DFT results

With r²SCAN, we obtain for PtSbTe [P2$_{1}$3, No. 198] a density of 10.26 g/cm³, an energy above competing phases of 51 meV/atom, a cohesive energy of 3.93 eV/atom and a states at Fermi level of 0.43 per eV per atom.